Simulation summary

r2SCAN+rVV10 predicts that Gd2Hf2O7 (space group Fd-3m) (face: (1 1 1)) has a surface energy of the most stable (111) termination of 1.43 J/m2.

r2SCAN+rVV10 predicts that the trigonal Zn3TeSe2 (11-20) surface (space group #156) has a valence band maximum below the vacuum level of 5.7 eV.

HSE06 gives tetragonal Ag2ZnGeTe4 (space group #82) a calculated min. direct gap of 0.88 eV and a calculated fundamental gap including spin–orbit effects of 0.66 eV.

HSE06 gives the neutral point defect V_Se in monoclinic Mg4ZnSe5 (space group #4) a vacancy-induced change in total magnetic moment of 0.00 Bohr magnetons.

r2SCAN gives tetragonal Zr2RhAu5 (space group #99) (nonmagnetic calculation) a density ρ of 14.58 g/cm³, a cohesive energy per atom of 4.77 eV/atom and a total DOS at the Fermi energy of 0.454 per eV per atom.

r2SCAN predicts that monoclinic Sr4LaO(BO3)3 (space group #8) has an atomic volume of 15 Å³/atom.

r2SCAN gives the orthorhombic CaNiIn4 (112) surface (space group #63) (remark: on (112), N next to Ca and Ni, H to In and Ni) a NH3 dissociated-state energy with the fragments next to each other (r2SCAN meta-GGA) of -0.82 eV.

r2SCAN+D4 gives the (0001) face of rhombohedral terbium monobromide (TbBr) (space group #166) an E_surf of 0.1 J/m2.

derived from HSE06, and from the study of self-trapping (r2SCAN, with the carrier's self-interaction removed), with any spin-orbit correction gives olivine LiScGeO4 a calculated energy gap, corrected for any spin-orbit coupling, minus the depth of the self-trapped hole (STH) state measured from the VBM of 3.92 eV.

r2SCAN gives CaMg8Pd4 (space group I4/mmm) a density ρ of 4.39 g/cm³, an energy above the convex hull of competing phases of 29 meV atom⁻¹, a cohesive energy per atom of 2.96 eV/atom and a total DOS at the Fermi energy of 0.39 per eV per atom.

r2SCAN+rVV10 predicts that rhombohedral CdInAsS (space group #160) has a calculated band gap of 0.5 eV.

r2SCAN predicts that the (310) surface of Y5AuTe4 (space group I4/m) has an E_surf of 0.6 J/m2.